{"formula": "Cu8Ag", "sg": "No. 148", "xc": "GFN1-xTB (tight binding)", "relative total energy (I4/mmm phase taken as zero) [meV atom⁻¹]": -20.34}
{"formula": "Ta4CrW3N4", "sg": "I4mm", "case": "-1.5% biaxial strain in the (001) plane", "xc": "HISS", "calculated bandgap energy [eV]": 0.00}